Simulation summary

formula; symmetry; functional; shear modulus [GPa]; modulus of elasticity [GPa]
Cu2GaAlS4; I-4; DFT (r2SCAN); 39; 101
Co2ZnSi; Fm-3m; DFT (r2SCAN); 100; 260
Sc2TiIr5B2; P4/mbm; DFT (r2SCAN); 134; 341
Mn2Pd2ZnGa; P4/mmm; DFT (r2SCAN); 36; 97
NdCo2Ge2; I4/mmm; DFT (r2SCAN); 72; 178
Mn2CoNi2; C2/m; DFT (r2SCAN); 76; 195
LiMg5Ni2O8; Immm; r²SCAN+U; 120; 290
Cu3GaTe4; I-42m; r²SCAN+rVV10; 14; 38